{"formula": "monoclinic HfO₂", "sg": "P2₁/c, No. 14", "case": "Os_Hf center, ground-state configuration in each charge state", "xc": "DFT-r2SCAN", "remark": "the supercell may bias an open shell's anisotropy; not checked against measurements", "lowest principal value of the force dipole tensor at defect charge q = 0 (positive when it dilates the crystal) [eV]": -8.3, "intermediate eigenvalue of the elastic dipole tensor in charge state 0 (positive for lattice expansion) [eV]": -0.3, "largest eigenvalue of the defect force-dipole tensor at charge 0 (positive when the defect expands the lattice) [eV]": 2.9}
{"formula": "4H-CSi", "sg": "P6₃mc, No. 186", "case": "P_Si–P_C complex, ground-state configuration in each charge state", "xc": "DD-r2SCAN", "remark": "the pair may not be bound; not checked against measurements", "lowest principal value of the elastic dipole tensor for q = +2, EF = E_VBM (positive = expansive) [eV]": 8.0, "elastic dipole P_mid (intermediate eigenvalue, positive for outward expansion of the crystal), charge +2, EF = VBM [eV]": 16.3, "maximum principal elastic dipole, charge +2, EF − E_VBM = 0 (positive for expansion) [eV]": 17.1}